{"formula": "Ge7 Sb1", "sg": "R3m", "xc": "PET-OMat-S (machine-learned potential)", "volume [Å^3/atom]": 21.3}
{"formula": "B1 Ge10 Sn1", "sg": "P1", "case": "intermediate pair", "xc": "DFT (PBEsol)", "remark": "doubtful", "pair interaction energy (negative = attractive) [eV]": 0.114}